Computed values

| Compound | Space group | Case | Functional | Remark | Formation energy E<sub>f</sub> [eV] |
|---|---|---|---|---|---|
| CsFeCl4 | Pnma | neutral Cl interstitial, 24-atom cell, from the pure elements | PET-OMat-S (machine-learned potential) | - | 0.13 |
| monoclinic ordered Ga<sub>0.25</sub>Al<sub>0.75</sub>P<sub>0.75</sub>As<sub>0.25</sub> | Pm | neutral Al antisite on the P site (next to 3 Al and 1 Ga), 32-atom supercell, elemental reference states | DFT-PBEsol | - | 3.77 |
| Ta3W2Fe | P4/mmm | neutral Fe vacancy, 24-atom cell, from the pure elements | DFT (r2SCAN) | - | 2.31 |
| rhombohedral Co<sub>3</sub>FeSi<sub>4</sub> | R3 | neutral vacant Fe site, 32-atom supercell, elemental reference states | r²SCAN+rVV10 | doubtful: it includes the strain energy of another functional's geometry | 0.74 |
| trigonal Ga<sub>5</sub>InAs<sub>4</sub>Sb<sub>2</sub> | P3m1 | neutral As antisite on the Ga site (site 2 of 5), 36-atom supercell, elemental reference states | DFT (r2SCAN) | doubtful | 1.86 |
| La2Ni3Ga2 | P21/m | neutral Ni vacancy (6-fold site), 28-atom cell, from the pure elements | MACE-MPA-0 (machine-learned potential) | - | 1.11 |
| monoclinic ordered In<sub>0.625</sub>Al<sub>0.375</sub>As | Pm | neutral vacant In site (site 1 of 5), 32-atom supercell, elemental reference states | DFT (r2SCAN) | doubtful: it includes the strain energy of another functional's geometry | 3.70 |
| tetragonal PdNb<sub>4</sub>Ta<sub>5</sub> | P4/mmm | neutral Pd antisite on the Nb site (8-fold site), 40-atom supercell, elemental reference states | DFT (r2SCAN) | - | -1.06 |
| LiFeTi2O6 | R3 | neutral Li-on-Ti antisite (6-fold site), 40-atom cell, from the pure elements | AM05 | not the ground state; doubtful: it includes the strain energy of another functional's geometry | 6.26 |
| tetragonal ScCaSb | P4/nmm | neutral vacant Sb site, 24-atom supercell, elemental reference states | r²SCAN+SOC | doubtful: it includes the strain energy of another functional's geometry | 4.06 |
| hexagonal Al<sub>2</sub>Fe<sub>6</sub>B | P-62m | neutral Al antisite on the Fe site (13-fold site), 27-atom supercell, elemental reference states | hybrid DFT (HSE06) | doubtful: it includes the strain energy of another functional's geometry | 0.97 |
| U2N2S | P-3m1 | neutral N vacancy, 30-atom cell, from the pure elements | PET-OMat-S (machine-learned potential) | - | 3.78 |
| monoclinic Rb<sub>2</sub>Se<sub>5</sub> | C2/m | neutral vacant Rb site, 28-site supercell, μ_Se at the Se-rich limit | DFT-PBEsol | - | 0.63 |
| monoclinic Hg<sub>3</sub>Cd<sub>4</sub>Se<sub>3</sub>Te<sub>4</sub> | Cm | neutral vacant Cd site (site 3 of 4), 42-atom supercell, elemental reference states | DFT-PBEsol | doubtful: it relaxed to a cell whose proportions differ from the given one's by over 8% | 2.77 |
| trigonal GaFe<sub>8</sub>NbTa<sub>2</sub> | P3m1 | neutral vacant Ta site (next to 12 Fe, 1 Ga and 3 Nb), 36-atom supercell, elemental reference states | MACE-MPA-0 (machine-learned potential) | - | 3.23 |
| trigonal BiIn<sub>2</sub>NiPd | P3m1 | neutral In antisite on the Pd site, 30-atom supercell, elemental reference states | DFT (r2SCAN) | - | 1.92 |
| monoclinic NbHf<sub>6</sub>C<sub>4</sub>N<sub>3</sub> | Cm | neutral vacant Hf site (site 5 of 6), 42-atom supercell, elemental reference states | r²SCAN+D3(BJ)-ATM | doubtful: the cells may differ in a second way, such as a distortion that only some of them made, so their differences needn't come from the stated change | 5.58 |
| tetragonal Sn<sub>3</sub>PdSr | I4mm | neutral Sn antisite on the Pd site, 25-atom supercell, elemental reference states | hybrid DFT (HSE06) | doubtful: it includes the strain energy of another functional's geometry | 2.77 |
| cubic Au<sub>7</sub>Pd | Fm-3m | neutral Pd interstitial, 32-site supercell, μ_Pd at the Pd-rich limit | DFT (r2SCAN) | doubtful | 3.66 |
| Ga7AlTeSe7 | P3m1 | neutral Ga vacancy (site 4 of 7), 48-atom cell, from the pure elements | PET-OMat-S+D3(BJ) (machine-learned potential) | - | 2.56 |
| triclinic Pb<sub>7</sub>S<sub>2</sub>Se<sub>3</sub>Te<sub>2</sub> | P-1 | neutral vacant Pb site (next to 1 S and 5 Se), 28-atom supercell, elemental reference states | DFT (r2SCAN) | - | 2.39 |
| orthorhombic Al<sub>3</sub>Cu<sub>2</sub>NiIr<sub>2</sub> | Cmm2 | neutral interstitial N, 32-atom supercell, elemental reference states | r²SCAN+rVV10+SOC | doubtful: it includes the strain energy of another functional's geometry | 1.18 |
| triclinic Ga<sub>6</sub>InP<sub>3</sub>As<sub>4</sub> | P1 | neutral P antisite on the As site (site 4 of 4), 28-atom supercell, elemental reference states | PET-MAD-S 1.6 (machine-learned potential) | - | -0.12 |
| trigonal SnW<sub>3</sub>S<sub>7</sub>Se | P3m1 | neutral vacant S site (site 3 of 7), 36-atom supercell, elemental reference states | r²SCAN+SOC | doubtful: it includes the strain energy of another functional's geometry | -1.24 |